DFT results

When Bi2NiO5 in P21/c is calculated with r²SCAN+U+rVV10, the mean atomic volume is 12.9 Å³ per atom.
We ran HSE06 hybrid DFT on Cd₅Fe₈Ga₆Mn₂S₂₈ in I4̄2m and found that its calculated direct band gap is 2.10 eV.
When MgSn₂Y₃ in P312 is calculated with r2SCAN meta-GGA, the ΔEf is -0.65 eV per atom.
We ran r²SCANh on HgK₂Sn in P6₃/mmc and found that its theoretical density is 4.64 g/cc and its energy above the lowest-energy combination of other phases is 44 meV atom⁻¹.
We ran r2SCAN meta-GGA on BaC₃Mg₂Y₂ in P1̄ and found that its ΔEf is -0.25 eV per atom.
We ran r²SCAN+U on GeMoO₆Ti in P1̄ and found that its ΔEf is -2.40 eV per atom.
We ran r2SCAN meta-GGA on C₂Mn₉Pd₉ in P4₂/m and found that its theoretical density is 8.65 g/cc, its energy above the lowest-energy combination of other phases is 247 meV atom⁻¹, its energy of cohesion is 4.30 eV per atom and its total DOS at the Fermi energy is 0.33 per eV per atom.
We ran r2SCAN meta-GGA on In₃O₆Y in P31m and found that its calculated VBM–CBM gap is 1.83 eV.